* BaIr2In9 (P6/mmm), Fe substituting for Ir, 1 in 4: r²SCAN substitution energy 1.83 eV
* layered hexagonal MgMoN<sub>2</sub>, sodium incorporated on the molybdenum sublattice (NaMo), site fraction 1/8: r2SCAN+D3(BJ) substitution energy 6.32 eV
* NbIr (Pmma), gold incorporated on the niobium sublattice (AuNb) (site 2 of 2), site fraction 1/12: vdW-DF3-opt2 (remark: doubtful: it includes the strain energy of another functional's geometry) substitution energy 1.14 eV
* ordered MoAs<sub>0.75</sub>P<sub>0.25</sub> (Pm), silicon incorporated on the arsenic sublattice (SiAs) (site 1 of 3), site fraction 1/12: HSE06 substitution energy -0.05 eV
* Hf2ZrSeTe5 (P3m1), Bi substituting for Hf (next to 6 Te), 1 in 8: r2SCAN+rVV10 (remark: doubtful: it includes the strain energy of another functional's geometry) substitution energy 3.18 eV
* ZrMo<sub>2</sub>VS<sub>8</sub> (Imm2), tungsten incorporated on the molybdenum sublattice (W<sub>Mo</sub>), site fraction 1/4: BEEF-vdW (remark: doubtful: it includes the strain energy of another functional's geometry) substitution energy 0.18 eV
* Na2AgSbCl6 (R3), Mn substituting for Ag, 1 in 4: HSE06 substitution energy -0.26 eV
* HfPd<sub>6</sub>Ag (P4/mmm), platinum incorporated on the palladium sublattice (PtPd) (next to 4 Ag and 8 Pd), site fraction 1/24: OFR2 substitution energy -0.03 eV
* bcc Fe, substitutional antimony atom (SbFe), site fraction 1/32: r²SCAN (remark: doubtful: it includes the strain energy of another functional's geometry) substitution energy -0.15 eV
* ScRhAu2 (P4/mmm), Hf substituting for Sc, 1 in 8: r²SCAN substitution energy 0.67 eV
* Y<sub>5</sub>Ir<sub>2</sub> (P-1), palladium incorporated on the iridium sublattice (PdIr), site fraction 1/8: r2SCAN+SOC (remark: doubtful: it includes the strain energy of another functional's geometry) substitution energy 0.49 eV
* PtGaSi (F-43m), copper incorporated on the silicon sublattice (CuSi), site fraction 1/8: r²SCAN substitution energy 0.58 eV